{"compound": "Al5As2P3", "space_group": "R3m", "system": "+0.75% biaxial strain in the (0001) plane", "method": "PBEsol", "volume [Å³/atom]": 21.6}
{"compound": "HfZr3Cu2", "space_group": "P4mm", "method": "PET-OMAD-S (machine-learned potential)", "volume [Å³/atom]": 18.6}
{"compound": "MgSc4C2S", "space_group": "P-6m2", "method": "PBEsol", "volume [Å³/atom]": 17.1}
{"compound": "CaMgSeS", "space_group": "Amm2", "method": "LDA", "remark": "doubtful", "mean electron mass [m_e]": 0.54}
{"compound": "ZrTaRh2", "space_group": "P4/mmm", "method": "SevenNet-0 (machine-learned potential)", "remark": "doubtful: it relaxed to a cell whose proportions differ from the given one's by over 8%", "lowest optical phonon at the zone centre (negative if imaginary) [cm⁻¹]": -35.67}
{"compound": "CsPSSe2", "space_group": "Immm", "system": "-1.6% uniaxial strain along [100]", "method": "r2SCAN+SOC", "volume [Å³/atom]": 33.7}
{"compound": "KLi2SbSe3S", "space_group": "Cm", "method": "HSE06", "calculated band gap [eV]": 2.25}
{"compound": "Ta2Al", "space_group": "P-62m", "method": "r²SCAN", "calculated band gap [eV]": 0.00, "observed": "Ta2Al (P42/mnm): band gap = 0 eV (metallic, no gap)"}
{"compound": "TiMnRu2", "space_group": "P4/mmm", "method": "MACE-MPA-0 (machine-learned potential)", "energy of formation [eV/atom]": -0.39}
{"compound": "Ga6P2As3Sb", "space_group": "P3m1", "method": "HSE06", "calculated band gap [eV]": 0.36}
{"compound": "BaPt4Cd", "space_group": "F-43m", "system": "+2% biaxial strain in the (001) plane", "method": "PBEsol", "remark": "without LO-TO splitting", "top optical phonon [cm-1]": 199}
{"compound": "Sn2AlNbO6", "space_group": "Pmm2", "method": "SCAN+rVV10", "energy of formation [eV/atom]": -2.37}
{"compound": "Fe2CoNiPd4P4", "space_group": "I-42m", "system": "+2.25% shear deformation between [100] and [001]", "method": "PBEsol", "remark": "without LO-TO splitting", "top optical phonon [cm-1]": 462}
{"compound": "NaCa3Zn2", "space_group": "P4mm", "system": "in the unit cell of SrCa3Zn2", "method": "OFR2", "calculated band gap [eV]": 0.00}
{"compound": "Cu2ZnPbSe4", "space_group": "I-4", "system": "external pressure of 2 GPa", "method": "HISS", "volume [Å³/atom]": 23.0}
{"compound": "InAl4Sb3As2", "space_group": "I-4m2", "method": "PBEsol", "elastic constant C13 [GPa]": 43.38, "elastic constant C33 [GPa]": 83.29, "elastic constant C44 [GPa]": 38.52, "Poisson's ratio (Hill average)": 0.276, "Vickers hardness (empirical estimate) [GPa]": 4.546, "longitudinal speed of sound in a polycrystal [km/s]": 4.681}
{"compound": "CsTlGeCl5Br", "space_group": "Imm2", "method": "MVS", "mean electron mass [m_e]": 0.59}
{"compound": "YInF4", "space_group": "C2/c", "method": "r²SCAN", "density [g/cm³]": 4.202, "mean distance to the nearest neighbour [Å]": 2.209, "lattice constant a [Å]": 13.64, "lattice constant b [Å]": 5.536, "lattice constant c [Å]": 6.121, "β of the conventional cell [°]": 107.0}
{"compound": "AuIn3As2Te2", "space_group": "P-4m2", "method": "HISS", "volume [Å³/atom]": 30.2}
{"compound": "In2Ga3As5", "space_group": "Imm2", "method": "PBEsol", "lowest optical phonon at the zone centre (negative if imaginary) [cm⁻¹]": 45.23, "mean lattice thermal conductivity at 300 K [W/(m K)]": 13.24, "mean lattice thermal conductivity at 300 K with a single isotope of each element [W/(m K)]": 13.30}
{"compound": "Hf2SnTe3H6", "space_group": "Cm", "method": "PBEsol", "lowest optical phonon at the zone centre (negative if imaginary) [cm⁻¹]": 41.72}
{"compound": "Pb2MnI6", "space_group": "P-31m", "method": "PBEsol+DMFT", "largest lasting moment of a d shell in the paramagnet [μB]": 4.876, "largest instantaneous moment of a d shell [μB]": 4.888}
{"compound": "SiGe4C", "space_group": "P3m1", "system": "+0.75% uniaxial strain along [1-100]", "method": "r²SCAN", "density of states within about 0.2 eV of the Fermi level [states/eV per atom]": 0.072, "energy relative to the unstrained cell [meV/atom]": 0.444, "uniaxial stress, positive in tension [GPa]": 1.024}
{"compound": "Pt2Cl5F3", "space_group": "Cm", "method": "HSE06", "remark": "without LO-TO splitting", "top optical phonon [cm-1]": 667}
{"compound": "Ba2NaAuO4", "space_group": "P4/mmm", "method": "SevenNet-l3i5 (machine-learned potential)", "bulk modulus [GPa]": 68}
{"compound": "BiSbTe3", "space_group": "P21/m", "method": "PBEsol", "elastic Debye temperature [K]": 129.0}
{"compound": "Sn5Ge4C3", "space_group": "Cm", "method": "r²SCAN", "remark": "doubtful", "density of states within about 0.4 eV of the Fermi level [states/eV per atom]": 0.265}
{"compound": "Mn3Sn2Al", "space_group": "Cmmm", "method": "PET-OMat-S (machine-learned potential)", "remark": "not the ground state", "energy of formation [eV/atom]": 0.08}
{"compound": "MnNiPdO6", "space_group": "P312", "method": "PBEsol", "remark": "doubtful: it includes the strain energy of another functional's geometry", "energy of formation [eV/atom]": -0.93}
{"compound": "Pt4AgCu5", "space_group": "Pmmm", "method": "MS-PBEl", "remark": "doubtful: it includes the strain energy of another functional's geometry", "energy of formation [eV/atom]": -0.09}
{"compound": "8H-zinc sulfide", "system": "external pressure of 12 GPa", "method": "optPBE-vdW", "calculated band gap [eV]": 2.60, "observed": "ZnS (8H, P63mc) at ambient pressure: band gap = 3.83 eV"}
{"compound": "BaCa2P2", "space_group": "P-3m1", "system": "under uniaxial strain of +3% in the [11-20] direction, other dimensions fixed", "method": "r²SCAN", "lowest optical phonon at the zone centre (negative if imaginary) [cm⁻¹]": 75.72, "mean electronic relative permittivity": 6.068, "long-wavelength refractive index (mean over directions)": 2.463}